Calculated properties

- Bi2Fe4O9 in Pbam, sulfur-on-oxygen substitution (site 3 of 4), 1 in every 18 substituted: PBEsol+DMFT (remark: not the ground state) maximum PM-phase persistent d-shell moment 4.726 μ_B, max. d-shell μ_inst 4.751 μ_B
- Ti2WIn in P4/mmm, neutral Ti vacancy, 32-atom cell: r2SCAN+SOC DOS near E_F (about ±0.4 eV) 0.662 states/eV per atom